| Crystal | Symmetry | Functional | t<sub>max</sub> (frontier d bands) [eV] | Frontier d-level spread [eV] | Frontier d-electron bandwidth W [eV] | Dimension of the network formed by the dominant hoppings t<sub>ij</sub> |
|---|---|---|---|---|---|---|
| NbK<sub>2</sub>Se<sub>3</sub> | C2/m, #12 | r2SCAN meta-GGA | 0.217 | 0.17 | 1.21 | 2 |
| VBaO<sub>3</sub> | Pm-3m, #221 | r2SCAN meta-GGA | 0.247 | 0.00 | 2.33 | 3 |